DFT results

formula, space group, theory, distance from cobalt to the closest atom in its first coordination shell [Å], longest Co bond length in the first coordination shell [Å]
Co3Pd, "C2/m, No. 12", DFT-PBEsol, 2.396, 2.707
CoPtNi2Si4, "Pm, No. 6", DFT-PBE, 2.274, 2.828
Zr2Ti2CoPt, "C2/m, No. 12", DFT-PBEsol, 2.540, 2.637
CoNiI4, "C2/m, No. 12", rev-vdW-DF2, 2.641, 2.668
Fe2Co2Pd3Ni, P2/m, DFT-PBE, 2.542, 2.717
ordered CoGe0.5Si0.5, "P21, No. 4", DFT-PBEsol, 2.304, 2.791
CoNi5Al6, "P2/m, No. 10", DFT-PBE, 2.483, 2.486